Computed values

transition-state theory on optB88-vdW//r²SCAN+rVV10 run on bare W(110), reaction HfCp(NMe2)3 → C11H22HfN3* + H* (by C-H scission; HfCp(NMe2)3 = (cyclopentadienyl)tris(dimethylamido)hafnium) at a full inhibitor layer of trimethoxy(phenyl)silane (bound by SiPh(OMe)3 → SiC9H13O3* + ½ H2; 1.3 per nm²), 1.48 nm² cell, gas at 10 Pa (remark: not checked against measurements; assumes that the H is carried off; other bonds change too; with estimated vibrations) finished: log10 of net reaction events per site per second at 150 °C, disregarding competing reactions = -1.9, log10 of net reaction events per site per second at 250 °C, disregarding competing reactions = -2.4, log10 of net reaction events per site per second at 350 °C, disregarding competing reactions = -3.1
r²SCAN run on 4H-SiC (space group P6₃mc) in which Ga replaces 2.78% of the Si atoms (1.3×10²¹ cm⁻³), r2SCAN cell dimensions of the dopant-free crystal, periodic neutral dopants, h site 4-fold coordinated by C, local point group 3m, spin-orbit effects excluded (remark: not checked against measurements; another form is close in energy, and other methods may prefer it) finished: energy shift on doping of the lowest component of the split conduction band minimum = 0.065 eV, Bloch spectral weight of the lowest-lying level of the split CB edge = 84 %, shift of the second-lowest split CBM level upon doping = 0.274 eV, spectral weight of the second-lowest CBM-derived level = 15 %
r²SCAN with a full core hole run on a-InGaZnO₄, O atom (neighbours Zn at 2.02 Å (which has 4 O), In at 2.13 Å (5 O), In at 2.14 Å (6 O), In at 2.27 Å (6 O)), quenched sample no. 2, free of defects, convolved with a 1 eV broadening function, energies calibrated on the observed peak of ZnO (remark: such values missed their lab check; a learned potential made the glass) finished: E_onset (O K-edge, σ = 0.25 Mb) = 531.85 eV, absorption-weighted mean photon energy ⟨E⟩ at the O K edge from 528 to 548 eV = 538.28 eV, position of the 1st of 5 absorption peaks at the O K edge = 533.2 eV, E_peak (O K-edge XAS, 2nd of 5 peaks) = 535.5 eV, O K-edge XANES peak position (peak 3 of 5) = 537.2 eV, O K-edge NEXAFS peak position (4th of 5) = 542.5 eV
GGA-PBEsol run on molybdenum disilicide in I4/mmm, No. 139, C11b structure, [100] tension at a constant hydrostatic pressure of 8 GPa, other stress components relaxed, stress and strain relative to the hydrostatic state (remark: past the first instability in r2SCAN) finished: true stress at 15% elongation = 40.1 GPa, true stress at 16.2% elongation = 39.0 GPa, true stress at 17.5% elongation = 36.9 GPa
r²SCAN+rVV10 run on initially bare AlN(10-10), after adsorbing 2.2 HF per nm², 0.93 nm² cell (remark: from a provisional projection) finished: ⟨ICOHP⟩ of F–Al bonds, added F bound to 1 Al = -7.56 eV, ICOBI-derived mean bond order of F–Al bonds formed by added F having 1 Al in the first coordination shell = 0.60
HSE run on quartz (silicon dioxide) in P3₂21, No. 154, Zn(Si) defect, net magnetization 1 μB (q = -1), 0 μB (q = -2) (remark: from an extrapolated curve; such barriers missed their lab check, and real ones can be far lower) finished: E_b,p (classical, CC diagram, q = -2 before capture) = 1.94 eV
harmonic transition-state theory on RPBE//rev-vdW-DF2 run on reaction AlH2(hfac)* → AlH(hfac)* + H* on Rh(111), hfac: hexafluoroacetylacetonate (remark: the barrier may be too low, as DFT didn't follow the whole path) finished: lg(k_fwd/s⁻¹) at 200 °C = 12.4, lg(k_fwd/s⁻¹) at 300 °C = 12.5, lg(k_fwd/s⁻¹) at 400 °C = 12.6, log₁₀(k_−1/s⁻¹), reverse step, per site with θ = 1 for each reacting adsorbate, T = 300 °C = 5.8, log₁₀ of the surface reaction probability per collision from the gas phase at 300 °C = -0.4
HSE06 on r²SCAN+rVV10 geometries run on indium-doped tetragonal Hf₀.₅Zr₀.₅O₂ (space group P42/nmc) with In on 12.5% of its cation sites and compensating vacancies on 3.12% of its O sites, cell and ions relaxed to zero stress, single Hf₁₄Zr₁₄In₄O₆₂ SQS cell (remark: not checked against measurements) finished: highest occupied energy level vs. that of the polar Pca2_1 polymorph, aligned on the anions = -0.07 eV, CBO with respect to the polar Pca21 phase, aligned at the anions = 0.01 eV
r²SCAN+rVV10 run on Si-doped tetragonal ZrO₂ (P42/nmc, 12.5% cation substitution) with dopants sequentially filling adjacent cation planes perpendicular to the a axis of the polar phase, fully relaxed Zr₂₈Si₄O₆₄ supercell (remark: the tetragonal cell is distorted, and is tetragonal only on average) finished: Born effective charge Z* of Si (average) = 3.81 e, Born effective charge Z* of Zr (average) = 5.34 e, Born effective charge Z* of O (average) = -2.57 e
BEEF-vdW on rescaled rev-vdW-DF2 geometries run on B in place of one Pt atom 2.3 Å below the Pt(111) surface, B relaxes off the site (remark: the same calculation in rev-vdW-DF2 missed its lab check on pure metals) finished: reaction energy of B-for-Pt substitution by BH₃ gas, with 3/2 H₂(g) and solid Pt as by-products = -1.42 eV, segregation energy ΔE_seg referenced to a like site 4.6 Å beneath the surface (negative values favour this site) = -0.53 eV
r²SCAN run on N on O's site in a stack of amorphous ZrO2 between Pt(111) electrodes, 1.0 Å from the electrode's outer plane at interface 1, at a site bonded to 1 Pt + 3 Zr, 9.9×10¹³ per cm² (remark: one site in one model; the defect moves or rebonds away from this site; includes a wider rearrangement of the stack; another form of the defect shifts it differently; only its sign was checked against measurements) finished: electron injection barrier shift (positive = EWF increase) = -0.13 eV
optB88-vdW//rev-vdW-DF2 run on CuAl in C2/m, (310) surface, outer planes as cut: Al/Cu/Cu/Al2 at depths of 0.0/0.2/0.5/0.9 Å, axes: 12.1 × 4.1 × 6.9 Å (remark: not checked against measurements) finished: surface energy σ (at mid-range chemical potentials) = 1.48 J m⁻²
HSE run on polar orthorhombic (Pca21) Hf0.5Zr0.5O2 with Eu on 18.8% of the cation sites and compensating vacancies on 4.69% of the O sites, stress-free, one quasi-random Hf13Zr13Eu6O61 cell (remark: the polar phase is strongly distorted; a more distorted form of the stress-free polar phase is lower) finished: orientationally averaged static dielectric constant, clamped cell = 24.6, low-frequency dielectric constant along [100], the long axis, at constant strain = 21.1, ε_22(0), electronic plus ionic, at fixed strain = 24.2, low-frequency dielectric constant along [001], the polar axis, at constant strain = 28.6
r²SCAN+rVV10 run on Si(OEt)4 adsorbed on a free sheet of graphene, 0.77 intact molecules per nm² finished: shortest nonbonded H···C distance between adsorbate H and surface C = 2.79 Å
r²SCAN+rVV10 run on a-HfO₂ slab with 6.7 surface OH per nm², reaction O-H* + RuO4 → O-RuO3(OH)*, A = 1.19 nm² per cell (remark: one patch of a glass that a learned potential made) finished: H–O separation at the saddle point for the bond that forms = 1.18 Å, Ru–O separation at the saddle point for the bond that forms = 2.03 Å, d_TS(O–H) of the bond cleaved in the reaction = 1.24 Å, lower bound on ν_imag of the transition state = 1383 cm-1, ΔZPE‡ relative to the separated reactants = -0.08 eV
binary-encounter-Bethe (BEB) theory on Hartree-Fock orbitals with an ωB97M-V threshold run on gaseous Mo(NH2)2, name: diamidomolybdenum (remark: not checked against measurements; Hartree-Fock's electronic state may differ from DFT's) finished: total cross section for ionization by electron impact at 8 eV = 0.122 Å², total cross section for ionization by electron impact at 10 eV = 0.483 Å², total cross section for ionization by electron impact at 12 eV = 1.25 Å², total cross section for ionization by electron impact at 15 eV = 2.65 Å², total cross section for ionization by electron impact at 20 eV = 4.95 Å², total cross section for ionization by electron impact at 30 eV = 7.92 Å²
r²SCAN+rVV10 run on La-doped antipolar orthorhombic Pbca Hf₀.₅Zr₀.₅O₂ with 6.25% La on the cation sites and 1.56% charge-compensating O vacancies on the O sites, +1% biaxial strain relative to the polar phase's (001) plane, lowest-energy orientation for this phase, one Hf₁₅Zr₁₅La₂O₆₃ SQS cell finished: Q_Bader(La), mean = 2.14 e, Q_Bader(Hf), mean = 2.73 e, Q_Bader(Zr), mean = 2.68 e, Q_Bader(O), mean = -1.36 e
rev-vdW-DF2 with HSE06 band edges run on alpha-gallium(III) oxide in R3̄c, No. 167, Wᵢ defect, chemical potentials referenced to the elemental phases (remark: a lower state may be missing; an unsure finite-size correction; not checked against measurements) finished: midgap formation energy = 2.06 eV, lowest-formation-energy charge state at midgap = 4 e
r²SCAN+rVV10 run on La/F co-substituted polar orthorhombic Hf₀.₅Zr₀.₅O₂, La at 6.25% of the cation sublattice and F at 3.12% of the anion sublattice, cell and ions relaxed to zero stress, single Hf₁₅Zr₁₅La₂O₆₂F₂ SQS cell finished: Q_Bader(La), mean = 2.17 e, Q_Bader(Hf), mean = 2.73 e, Q_Bader(Zr), mean = 2.69 e, Q_Bader(O), mean = -1.35 e, Q_Bader(F), mean = -0.81 e
ωB97X-D3(BJ) run on gaseous RhHF2, name: difluorohydridorhodium finished: internuclear separation R(Rh–H) = 1.519 Å, shortest Rh–F bond length (central atom to ligand) = 1.841 Å, maximum centre-to-ligand Rh–F distance = 1.851 Å, bond angle ∠(F–Rh–F) = 172 degrees, smallest F–Rh–H bond angle = 87 degrees, largest F–Rh–H bond angle = 102 degrees
rev-vdW-DF2 run on CCl₄/Cu(111), clean surface, 1.14 intact molecules per nm² (remark: the same calculation in r2SCAN+rVV10 missed its lab check; at best metastable, as a reacted form is lower in r2SCAN+rVV10) finished: adsorption energy, negative when adsorption is favourable = -0.40 eV
a mean-field microkinetic model on rev-vdW-DF2 (worse than guessing on published processes) run on thermally activated (plasma-free) ALD of Mo₃Si on Mo₃Si(110) with Si termination, exposures in the order Mo(C₆H₆)₂, SiHCl₃, H₂, doses: 10 Pa for 2 s then 100 Pa for 10 s then 100 Pa for 10 s, with 5 s purges (remark: this model missed its lab check; the model has no sink for the precursor's carbon, so any that stays limits growth; some by-products' volatility is assumed; self-limited growth, off the film's composition, with solid C favoured) finished: net Mo GPC at 300 °C = 0.51 atoms/nm², net Si GPC at 300 °C = 1.0 atoms/nm², net Mo GPC at 400 °C = 1.2 atoms/nm², net Si GPC at 400 °C = 2.1 atoms/nm²
B2GP-PLYP-D3(BJ)//ωB97X-D3(BJ) run on gaseous TiF2Cl, name: chlorodifluorotitanium (remark: not checked against measurements) finished: adiabatic IP = 9.19 eV, EA_v = 1.02 eV
ωB97M-V/SMD//B3LYP-D4 run on reaction of the Ga₂O₃ model cluster Ga(OH)₂(H₂O)-OGa(OH)₂(H₂O) with HF₂⁻ and NH₄⁺ in water that breaks the Ga–O bond, explicit solvation by 3 extra waters, 1 molar etchant in preassociated form, bond from metal to entering group formed first (remark: this method missed its lab check; includes the metal's uptake of water; the metal may hold too few waters; forms with a further bridge, which can be much lower, were left out) finished: electronic energy change on forming the reactant complex from the isolated reactants = -94.9 kJ mol⁻¹, electronic energy of the first transition state (Ga-F bond formation) relative to the separated reactants = -73.6 kJ mol⁻¹, E_el(INT1, bond intact, new non-water group on the metal) − E_el(separated reactants) = -108.0 kJ mol⁻¹, second-transition-state electronic energy ΔE measured from the isolated reactants (Ga–F bond making) = -92.3 kJ mol⁻¹, ΔE_elec (separated reactants → Int2, bond intact, new metal-bound group other than H2O) = -137.8 kJ mol⁻¹, electronic energy of TS3 (Ga-O bond cleavage) relative to the separated reactants = -99.8 kJ mol⁻¹